According to GGA-PBEsol, monoclinic Al4SnO8 [#12] (ε_biax = -0.75% in the (001) plane) has a cell length a of 11.58 Å, a cell parameter along the b axis of 2.986 Å, a c-axis lattice parameter of 9.403 Å, a crystallographic density Dx of 4.309 g/cc, a mean nearest-neighbour (NN) spacing of 1.822 Å and a shortest Al–X distance (X in the first shell) of 1.755 Å.
At the GGA-PBE level, tetragonal Ba2RuTaO6 [#123] (ε_biax = +3% in the (001) plane) shows a cell length a of 4.218 Å, a c-axis lattice parameter of 8.023 Å, a crystallographic density Dx of 7.591 g/cc, a mean nearest-neighbour (NN) spacing of 2.195 Å, a shortest Ru–X distance (X in the first shell) of 2.063 Å and a longest Ru bond length in the first coordination shell of 2.109 Å.
At the DFT-LDA level, monoclinic InGa2AlAs4 [#8] (-0.75% [001] uniaxial strain) shows a cell length a of 13.44 Å, a cell parameter along the b axis of 4.057 Å, a c-axis lattice parameter of 6.966 Å, a crystallographic density Dx of 5.161 g/cc, a mean nearest-neighbour (NN) spacing of 2.446 Å and a shortest As–X distance (X in the first shell) of 2.403 Å.
According to r2SCAN meta-GGA, VTiCN [R3m] (-1.2% uniaxial strain along [0001]) has a cell length a of 2.975 Å, a c-axis lattice parameter of 14.44 Å, a crystallographic density Dx of 5.617 g/cc, a mean nearest-neighbour (NN) spacing of 2.082 Å, a shortest V–X distance (X in the first shell) of 2.057 Å and a longest V bond length in the first coordination shell of 2.107 Å.
According to GGA-PBE, trigonal Ta2Nb2CN3 [#156] has a cell length a of 3.004 Å, a c-axis lattice parameter of 11.09 Å, a crystallographic density Dx of 11.53 g/cc and a mean nearest-neighbour (NN) spacing of 2.201 Å.
At the rVV10 level, orthorhombic WMo3Te8 [#25] shows a cell length a of 3.599 Å, a cell parameter along the b axis of 14.23 Å, a c-axis lattice parameter of 6.233 Å, a crystallographic density Dx of 7.765 g/cc, a mean nearest-neighbour (NN) spacing of 2.765 Å and a shortest Mo–X distance (X in the first shell) of 2.765 Å.
At the GGA-PBE level, hexagonal WSi2 [P6222] (-4.5% biaxial strain in the (0001) plane) shows a cell length a of 4.405 Å, a c-axis lattice parameter of 6.876 Å, a crystallographic density Dx of 10.35 g/cc, a mean nearest-neighbour (NN) spacing of 2.515 Å, a shortest Si–X distance (X in the first shell) of 2.506 Å and a longest Si bond length in the first coordination shell of 2.626 Å. As measured, unstrained WSi2 (CrSi2 type (C40), P6222) has a density of 10.12 g/cm³ (X-ray density). As measured, unstrained WSi2 (hexagonal C40, P6222) has a = 4.61, c = 6.415 Å (metastable phase).
According to GGA-PBEsol, hexagonal PbSb [#187] has a cell length a of 3.344 Å, a c-axis lattice parameter of 5.805 Å, a crystallographic density Dx of 9.715 g/cc and a mean nearest-neighbour (NN) spacing of 3.344 Å.
According to PBE+D3(BJ), MoSSe [P63mc] has a cell length a of 3.210 Å, a c-axis lattice parameter of 12.36 Å, a crystallographic density Dx of 6.233 g/cc, a mean nearest-neighbour (NN) spacing of 2.443 Å, a shortest Se–X distance (X in the first shell) of 2.523 Å and a longest Se bond length in the first coordination shell of 2.523 Å.
At the GGA-PBE level, trigonal YLuO3 [#156] (ordering with P3m1 symmetry, 33% of pairs unlike) shows a cell length a of 3.637 Å, a c-axis lattice parameter of 17.59 Å, a crystallographic density Dx of 7.709 g/cc and a mean nearest-neighbour (NN) spacing of 2.260 Å.
According to r2SCAN meta-GGA, CoNiSi4 [R-3m] (-1% biaxial strain in the (0001) plane) has a cell length a of 3.730 Å, a c-axis lattice parameter of 18.61 Å, a crystallographic density Dx of 5.111 g/cc, a mean nearest-neighbour (NN) spacing of 2.284 Å, a shortest Ni–X distance (X in the first shell) of 2.305 Å and a longest Ni bond length in the first coordination shell of 2.347 Å.
According to GGA-PBEsol, orthorhombic MnFePtCo [#47] (ε_biax = +1% in the (100) plane) has a cell length a of 3.690 Å, a cell parameter along the b axis of 3.697 Å, a c-axis lattice parameter of 7.118 Å, a crystallographic density Dx of 12.48 g/cc, a mean nearest-neighbour (NN) spacing of 2.563 Å and a shortest Mn–X distance (X in the first shell) of 2.563 Å.